Simulation summary

| Crystal | Symmetry | System | Functional | Remark | Result |
|---|---|---|---|---|---|
| MgCd2SSe2 | Imm2 | (010) surface, 12.6 Å film | PBEsol+D3(BJ) | doubtful: it includes the strain energy of another functional's geometry | γ_surf 0.55 J/m2 |
| intermetallic PtAg3 | Pm-3m | Al replacing Pt, 1 in 8 | DFT-PBEsol | - | substitutional energy -0.83 eV |
| potassium silver nickel bromide K2AgNiBr6 | R-3 | - | DFT (r2SCAN) | - | N(E) within ~0.2 eV of E_F 0.169 states/eV per atom; spin polarisation of the electronic states near the Fermi level 98.83 %; maximum spin magnetic moment on a single atom 1.235 Bohr magnetons |
| chromium indium selenide CrInSe3 | Cmc21 | - | MS-B86bl | - | magnetic moment 0.60 μB per atom |
| ScAg3Zn2 | P63/mmc | Zr substituting for Sc, 1 in 6 | r2SCAN+SOC | - | N(E) within ~0.4 eV of E_F 0.494 states/eV per atom |
| Ag2BiSbSe4 (110) surface | Imma | 5.7 Å film | hybrid DFT (HSE06) | - | computed VBM–CBM gap 1.71 eV |
| intermetallic Hf4NiAl | P4/mcc | neutral vacancy on the Ni sublattice, 24-atom cell, from the pure elements | DFT-PBEsol | - | defect formation enthalpy ΔH_f 2.33 eV |
| lithium ytterbium tungsten oxide LiYbW2O8 | P2/c | neutral vacancy on the Yb sublattice, 48-atom cell | DFT-PBEsol | - | average outward relaxation of the first-neighbor shell around the defect -0.061 angstrom; greatest distance moved by any host atom 0.883 angstrom |